- In3GaS6 (P1, no. 1): r2SCAN meta-GGA density 3.918 g/cm³, mean distance to the nearest neighbour 2.346 Å, lattice constant a 6.800 Å, lattice constant b 6.858 Å, lattice constant c 7.423 Å, mean distance from Ga to its 4 nearest neighbours 2.298 Å
- MgCdZn8O10 (Cmmm, no. 65): HSE06 hybrid DFT density 6.677 g/cm³, mean distance to the nearest neighbour 2.108 Å, lattice constant a 4.354 Å, lattice constant b 21.52 Å, lattice constant c 4.352 Å, mean distance from Mg to its 6 nearest neighbours 2.160 Å
- SrCaMg5Ag (Pm, no. 6): r2SCAN meta-GGA density 2.748 g/cm³, mean distance to the nearest neighbour 3.009 Å, lattice constant a 5.854 Å, lattice constant b 5.136 Å, lattice constant c 7.221 Å, β of the conventional cell 96.31 °
- Ta8AgAu3 (P1, no. 1): r2SCAN meta-GGA density 16.70 g/cm³, mean distance to the nearest neighbour 2.777 Å, lattice constant a 5.517 Å, lattice constant b 6.844 Å, lattice constant c 7.086 Å, mean distance from Au to its 14 nearest neighbours 3.056 Å